First-principles data

Q: What does r2SCAN+rVV10 on rev-vdW-DF2 geometries give for an ordered monolayer of the amine C12H27N (R-NH2 → RNH2*, R = dodecyl) on bare Mo(110) (4.77 molecules per nm², 1 per cell) (remark: this kind of calculation missed its lab check; such changes were mostly too negative)?
A: The work function change upon coating is -2.85 eV.